Computed values

Crystal & Case & Functional & Remark & Result \\
\hline
amorphous InGaZnO4 of low density (4.75 g/cm³) & Ga atom (neighbours O at 1.79, 1.82, 1.83 and 1.85 Å; nearest metal Ga at 2.91 Å; 4.41 Å from the defect) at an O vacancy holding one H (charge 0; as H on metal; the missing O was bonded to 2 In and 1 Ga; nearest metals Ga at 1.8 Å, In at 2.3 Å, Zn at 2.9 Å, In at 3.0 Å and Ga at 3.1 Å) & r2SCAN & a learned potential made the glass; this form is never the stable one in HSE06 & integrated s spin density within the atom's PAW sphere 0.004 electrons; atomic p spin population (PAW sphere) 0.005 electrons; spin-up minus spin-down d occupation in the atom's PAW sphere 0.001 electrons \\
unmodified cobalt (0001) & ordered monolayer of the phosphonic acid C6H6F9O3P (R-PO(OH)2 → RPO3H* + ½ H2, R = 1H,1H,2H,2H-perfluorohexyl), areal density 2.72 nm⁻², 1-molecule supercell & rev-vdW-DF2 & this kind of calculation missed its lab check & coating thickness t (highest atom of the surface before coating to highest atom of the monolayer, H ignored) 9.4 Å \\